Calculated properties

V13Fe2 (P-1) | r2SCAN | 3d orbital population per V atom (occupied states): 4.0 | vanadium 3d band centre (filled states only, Fermi level at zero): -1.53 eV | 3d orbital population per Fe atom (occupied states): 6.9 | iron 3d band centre (filled states only, Fermi level at zero): -2.20 eV
orthorhombic rubidium potassium phosphide Rb2K2P3 (Cmcm) | r2SCAN+rVV10 | 4p orbital population per Rb atom (occupied states): 6.0 | rubidium 4p band centre (filled states only, valence band top at zero): -12.33 eV | 3p orbital population per K atom (occupied states): 6.0 | potassium 3p band centre (filled states only, valence band top at zero): -15.26 eV | 3p orbital population per P atom (occupied states): 4.1 | phosphorus 3p band centre (filled states only, valence band top at zero): -2.31 eV
tetragonal intermetallic La4ScZn (P4/mmm) | r2SCAN | 3d orbital population per Zn atom (occupied states): 9.9 | zinc 3d band centre (filled states only, Fermi level at zero): -7.18 eV
monoclinic neodymium mercury oxide Nd2HgO4 (C2/m) | r2SCAN | 5d orbital population per Nd atom (occupied states): 1.2 | neodymium 5d band centre (filled states only, valence band top at zero): -2.02 eV | 5d orbital population per Hg atom (occupied states): 9.7 | mercury 5d band centre (filled states only, valence band top at zero): -6.07 eV | 2p orbital population per O atom (occupied states): 4.9 | oxygen 2p band centre (filled states only, valence band top at zero): -1.48 eV
monoclinic Cl4CsI (C2/c) | r2SCAN+rVV10 | 5p orbital population per Cs atom (occupied states): 6.0 | cesium 5p band centre (filled states only, valence band top at zero): -6.35 eV | 5p orbital population per I atom (occupied states): 4.0 | 3p orbital population per Cl atom (occupied states): 5.4 | chlorine 3p band centre (filled states only, valence band top at zero): -1.77 eV
monoclinic lutetium ruthenium oxide Lu5Ru2O12 (C2/m) | r2SCAN | 2p orbital population per O atom (occupied states): 4.9 | oxygen 2p band centre (filled states only, valence band top at zero): -3.52 eV
tetragonal calcium lanthanum phosphide CaLa2P2 (P4/mbm) | r2SCAN+rVV10 | 5d orbital population per La atom (occupied states): 2.2 | 4f orbital population per La atom (occupied states): 0.2 | lanthanum 4f band centre (filled states only, Fermi level at zero): -1.96 eV | 3p orbital population per P atom (occupied states): 4.0 | phosphorus 3p band centre (filled states only, Fermi level at zero): -2.66 eV
tetragonal platinum indium phosphide Pt5InP (P4/mmm) | r2SCAN | 3p orbital population per P atom (occupied states): 3.5 | phosphorus 3p band centre (filled states only, Fermi level at zero): -6.44 eV
monoclinic tantalum nickel sulfide TaNiS3 (P2_1/m) | r2SCAN+rVV10 | 3d orbital population per Ni atom (occupied states): 8.7 | nickel 3d band centre (filled states only, Fermi level at zero): -2.03 eV | 5d orbital population per Ta atom (occupied states): 3.8 | 3p orbital population per S atom (occupied states): 4.5 | sulfur 3p band centre (filled states only, Fermi level at zero): -3.76 eV
hexagonal intermetallic Tb5CuBi3 (P-62m) | r2SCAN+rVV10 | 5d orbital population per Tb atom (occupied states): 2.3 | terbium 5d band centre (filled states only, Fermi level at zero): -2.00 eV | 3d orbital population per Cu atom (occupied states): 9.7 | copper 3d band centre (filled states only, Fermi level at zero): -3.43 eV | 6s orbital population per Bi atom (occupied states): 1.6 | bismuth 6s band centre (filled states only, Fermi level at zero): -11.39 eV
orthorhombic CaOSZn (Pca2_1) | r2SCAN | 3d orbital population per Zn atom (occupied states): 9.9 | zinc 3d band centre (filled states only, valence band top at zero): -4.97 eV | 2p orbital population per O atom (occupied states): 5.4 | oxygen 2p band centre (filled states only, valence band top at zero): -2.69 eV | 3p orbital population per S atom (occupied states): 5.4 | sulfur 3p band centre (filled states only, valence band top at zero): -1.54 eV
FrSbO(OH)4 (P-1) | r2SCAN | 1s orbital population per H atom (occupied states): 0.3 | hydrogen 1s band centre (filled states only, valence band top at zero): -5.42 eV
triclinic magnesium vanadium oxide MgV4O10 (P-1) | r2SCAN+U | 3d orbital population per V atom (occupied states): 2.9 | vanadium 3d band centre (filled states only, valence band top at zero): -4.17 eV | 2p orbital population per O atom (occupied states): 4.8 | oxygen 2p band centre (filled states only, valence band top at zero): -3.66 eV
monoclinic GeNa3S3 (P2_1/c) | r2SCAN | 4s orbital population per Ge atom (occupied states): 1.2 | germanium 4s band centre (filled states only, valence band top at zero): -9.39 eV | 4p orbital population per Ge atom (occupied states): 2.4 | 3p orbital population per S atom (occupied states): 5.0 | sulfur 3p band centre (filled states only, valence band top at zero): -1.81 eV
monoclinic intermetallic La3Cu2Al4 (C2/m) | r2SCAN | 5d orbital population per La atom (occupied states): 2.3 | lanthanum 5d band centre (filled states only, Fermi level at zero): -1.90 eV | 4f orbital population per La atom (occupied states): 0.1 | lanthanum 4f band centre (filled states only, Fermi level at zero): -1.34 eV | 3d orbital population per Cu atom (occupied states): 9.7 | copper 3d band centre (filled states only, Fermi level at zero): -3.25 eV
triclinic intermetallic Mn7Al12 (P-1) | r2SCAN | 3d orbital population per Mn atom (occupied states): 5.9 | manganese 3d band centre (filled states only, Fermi level at zero): -2.17 eV | 3p orbital population per Al atom (occupied states): 2.3 | aluminum 3p band centre (filled states only, Fermi level at zero): -3.74 eV
monoclinic O6Sb2W (P2_1) | r2SCAN | 2p orbital population per O atom (occupied states): 4.9 | oxygen 2p band centre (filled states only, valence band top at zero): -3.29 eV
orthorhombic CCePRu2 (Cmcm) | r2SCAN | 5d orbital population per Ce atom (occupied states): 2.3 | 4f orbital population per Ce atom (occupied states): 1.1 | cerium 4f band centre (filled states only, Fermi level at zero): -0.70 eV | 4d orbital population per Ru atom (occupied states): 7.2 | ruthenium 4d band centre (filled states only, Fermi level at zero): -3.24 eV | 2p orbital population per C atom (occupied states): 2.9
tetragonal radium actinium manganese sulfide RaAc2MnS5 (I4/mcm) | r2SCAN+rVV10 | 3d orbital population per Mn atom (occupied states): 5.4 | manganese 3d band centre (filled states only, valence band top at zero): -2.45 eV | 6d orbital population per Ac atom (occupied states): 1.8 | 5f orbital population per Ac atom (occupied states): 0.5 | actinium 5f band centre (filled states only, valence band top at zero): -2.79 eV | 3p orbital population per S atom (occupied states): 4.9
orthorhombic intermetallic Nb13Au3 (Pmmm) | r2SCAN | 4d orbital population per Nb atom (occupied states): 4.3 | niobium 4d band centre (filled states only, Fermi level at zero): -1.91 eV | 5d orbital population per Au atom (occupied states): 9.4 | gold 5d band centre (filled states only, Fermi level at zero): -5.65 eV
monoclinic C14H10N2OS (Pc) | r2SCAN+rVV10 | 2p orbital population per N atom (occupied states): 3.5 | nitrogen 2p band centre (filled states only, valence band top at zero): -4.07 eV | 3p orbital population per S atom (occupied states): 3.9 | sulfur 3p band centre (filled states only, valence band top at zero): -3.47 eV
orthorhombic MgO3S (Pnma) | r2SCAN | 3p orbital population per S atom (occupied states): 2.1 | sulfur 3p band centre (filled states only, valence band top at zero): -5.38 eV | 2p orbital population per O atom (occupied states): 5.0 | oxygen 2p band centre (filled states only, valence band top at zero): -3.42 eV
tetragonal intermetallic YNiRhGa2 (I-4m2) | r2SCAN | 4s orbital population per Ga atom (occupied states): 1.1 | gallium 4s band centre (filled states only, Fermi level at zero): -7.11 eV | 4p orbital population per Ga atom (occupied states): 2.4 | gallium 4p band centre (filled states only, Fermi level at zero): -2.98 eV
triclinic C12H14Cu3I3N4S (P-1) | r2SCAN+rVV10 | 1s orbital population per H atom (occupied states): 0.6 | hydrogen 1s band centre (filled states only, valence band top at zero): -6.66 eV | 3p orbital population per S atom (occupied states): 3.9 | sulfur 3p band centre (filled states only, valence band top at zero): -4.18 eV | 5p orbital population per I atom (occupied states): 5.5 | iodine 5p band centre (filled states only, valence band top at zero): -2.63 eV
hexagonal intermetallic ScAg3Al2 (P6_3/mmc) | r2SCAN | 3d orbital population per Sc atom (occupied states): 2.0 | scandium 3d band centre (filled states only, Fermi level at zero): -1.83 eV | 4d orbital population per Ag atom (occupied states): 9.7 | silver 4d band centre (filled states only, Fermi level at zero): -5.56 eV | 3p orbital population per Al atom (occupied states): 2.6 | aluminum 3p band centre (filled states only, Fermi level at zero): -3.19 eV
orthorhombic rhodium vanadium germanide Rh2VGe (Cmcm) | r2SCAN | 4p orbital population per Ge atom (occupied states): 2.8 | germanium 4p band centre (filled states only, Fermi level at zero): -4.50 eV
orthorhombic yttrium gold silicide Y3Au2Si3 (Cmcm) | r2SCAN | 4d orbital population per Y atom (occupied states): 2.2 | yttrium 4d band centre (filled states only, Fermi level at zero): -2.63 eV | 5d orbital population per Au atom (occupied states): 9.5 | gold 5d band centre (filled states only, Fermi level at zero): -5.76 eV | 3p orbital population per Si atom (occupied states): 3.1 | silicon 3p band centre (filled states only, Fermi level at zero): -3.30 eV
Co4InGe6 (I-42m) | r2SCAN | 4s orbital population per Ge atom (occupied states): 1.5 | germanium 4s band centre (filled states only, Fermi level at zero): -9.12 eV | 4p orbital population per Ge atom (occupied states): 2.7 | germanium 4p band centre (filled states only, Fermi level at zero): -4.29 eV
TiMnPd14 (P4/mmm) | r2SCAN | 3d orbital population per Ti atom (occupied states): 2.6 | titanium 3d band centre (filled states only, Fermi level at zero): -2.68 eV | 3d orbital population per Mn atom (occupied states): 5.4 | manganese 3d band centre (filled states only, Fermi level at zero): -2.94 eV | 4d orbital population per Pd atom (occupied states): 9.3 | palladium 4d band centre (filled states only, Fermi level at zero): -2.66 eV
tetragonal Cl8ISb (P4_1) | r2SCAN+rVV10 | 5s orbital population per Sb atom (occupied states): 1.3 | antimony 5s band centre (filled states only, valence band top at zero): -10.47 eV | 5p orbital population per Sb atom (occupied states): 2.2 | 5p orbital population per I atom (occupied states): 3.9 | 3p orbital population per Cl atom (occupied states): 5.3 | chlorine 3p band centre (filled states only, valence band top at zero): -1.87 eV
Sr4Ir3C5 (C2/m) | r2SCAN | 5d orbital population per Ir atom (occupied states): 8.0 | iridium 5d band centre (filled states only, Fermi level at zero): -2.48 eV | 2p orbital population per C atom (occupied states): 3.4 | carbon 2p band centre (filled states only, Fermi level at zero): -4.54 eV
monoclinic CuF16Sb2Xe2 (P2_1/c) | r2SCAN+U+rVV10 | 5p orbital population per Xe atom (occupied states): 4.6 | xenon 5p band centre (filled states only, valence band top at zero): -1.78 eV | 2p orbital population per F atom (occupied states): 5.6 | fluorine 2p band centre (filled states only, valence band top at zero): -2.58 eV